Calculated properties

the gas-phase reaction GaH2(SiMe3) → GaH + SiHMe3 by ωB97M-V//PBE0-D3(BJ) (remark: not checked against measurements) -> activation enthalpy at 298 K (one step) 135.6 kJ/mol, Gibbs energy of activation at 298 K and 1 bar (one step) 141 kJ/mol, Gibbs energy of activation at 500 K and 1 bar (one step) 145 kJ/mol, Gibbs energy of activation at 700 K and 1 bar (one step) 149 kJ/mol
the gas-phase reaction BHF2 → BF + HF by CCSD(T)//PBE0-D3(BJ) (remark: the same calculation in ωB97M-V missed its lab check on main-group barriers) -> activation enthalpy at 298 K (one step) 426.4 kJ/mol
gas-phase reaction Cd(NEtMe)2 → CdH(NEtMe) + MeN=CHMe by ωB97M-V//PBE0-D3(BJ) in PySCF (remark: not checked against measurements) -> activation enthalpy at 298 K (one step) 167.9 kJ/mol
the gas-phase oxidative addition Ru(CO)3 + H2O → RuH(OH)(CO)3 by PW6B95-D3(BJ)//ωB97X-D3(BJ) (remark: the same calculation in ωB97M-V missed its lab check on activation energies) -> activation enthalpy at 298 K (from separated reactants, singlet path) -2.4 kJ/mol
gas-phase conversion of ZnCl$_{2}$ to Zn(SiHCl$_{2}$)Cl via silylation by SiH$_{2}$Cl$_{2}$ with release of HCl by PW6B95-D3(BJ)//ωB97X-D3(BJ) (remark: not checked against measurements) -> activation enthalpy at 298 K (from separated reactants, singlet path) 162.9 kJ/mol
gas-phase reaction Si(OCH3)3(CH2CH2CH3) + SiH(OSiH3)3 → SiH(OCH3)2(CH2CH2CH3) + Si(OCH3)(OSiH3)3, second reactant: a molecular model of a hydride; surface modeled: silica by ωB97M-V//ωB97X-D3(BJ) (remark: not checked against measurements) -> activation enthalpy at 298 K (from separated reactants, singlet path) 74.3 kJ/mol
the gas-phase abstraction ZnCl2 + SiCl3 → ZnCl + SiCl4 by r²SCAN-D4//ωB97X-D3(BJ) (remark: the same calculation in ωB97M-V missed its lab check on activation energies) -> activation enthalpy at 298 K (from separated reactants, doublet path) 6.7 kJ/mol
gas-phase reaction TiH4 + H2O → TiH3(OH) + H2 by CCSD(T)//PBE0-D3(BJ) (remark: not checked against measurements; the reactants first form a complex; the barrier from the reactants' complex may be much higher) -> activation enthalpy at 298 K (one step, from separated reactants) -60.2 kJ/mol